First-principles data

CdSSeZn in P3m1, at 4 GPa by PET-OMAD-S (machine-learned potential) => atomic volume 22.2 Å³ per atom
ordered PbS$_{0.25}$Se$_{0.25}$Te$_{0.5}$ in Pmm2, orthorhombic, +1.6% (010) biaxial strain by PET-OMAD-S (machine-learned potential) => atomic volume 31.2 Å³ per atom
C1b MnNiSb by DFT-r2SCAN => heat of formation -0.39 eV per atom
Pt$_3$Te$_2$, two-dimensional structure, +1% biaxial strain in its plane by revPBE => vacuum work function 3.90 eV